Simulation summary

Within PET-MAD-S 1.6 (machine-learned potential), SnPb2CdS4 (P4/mmm) (remark: doubtful: the cell and its end members may not have kept one structure) is found to have a ΔE_mix vs. Pm-3m Sn3CdS4 and Pm-3m Pb3CdS4 of 4.176 meV atom⁻¹.